| compound | symmetry | system | method | remark | result | experiment |
|---|---|---|---|---|---|---|
| WMo3S8 | Imm2 | -0.5% biaxial strain in the (010) plane | optB88-vdW | - | computed lowest direct band-gap energy E_dir 1.539 eV | - |
| Ti2Hf3Nb2C7 | Imm2 | at 20 GPa | PET-MAD-S 1.6 (machine-learned potential) | - | mean atomic volume 10.7 A^3/atom | - |
| Co3NiSi4 | R3 | -2% biaxial strain in the (11-20) plane | PET-OMAD-S (machine-learned potential) | - | mean atomic volume 10.4 A^3/atom | - |
| wurtzite BeTe | - | +1.5% uniaxial strain along [11-20] | DFT (LDA) | - | mean atomic volume 21.6 A^3/atom | - |
| AlN | Fm-3m | - | PET-OMat-S (machine-learned potential) | - | bulk modulus 227 GPa | bulk modulus 221 GPa (rocksalt) |
| TaW3 | P2/m | - | DFT-PBE | - | mean atomic volume 16.6 A^3/atom | - |
| Ru2Ni | Fm-3m | - | DFT-PBEsol | without LO-TO splitting | highest-frequency Γ mode without LO–TO splitting 284 cm-1 | - |
| wurtzite SiGe | P63mc | -2.25% uniaxial strain along [1-100], other dimensions held | GFN1-xTB (tight binding) | - | ΔE vs. the undeformed cell 5.104 meV per atom; uniaxial tensile stress (negative in compression) -3.201 GPa | - |
| GeSe | - | freestanding sheet, +3% biaxial strain in its plane | DFT-HSE06 | - | E_vac − E_CBM 3.45 eV | - |
| Na2TaNbO6 | R3 | - | DFT-PBEsol | - | mean atomic volume 11.9 A^3/atom | - |
| EuAl2Si2 | P-3m1 | +1.5% uniaxial strain along [0001] | PET-OMat-S (machine-learned potential) | - | ΔE vs. the undeformed cell 1.190 meV per atom; uniaxial tensile stress (negative in compression) 1.269 GPa | - |
| Lu2Ni3Si5 | Ibam | - | DFT-PBE | - | formation energy -0.76 eV per atom | - |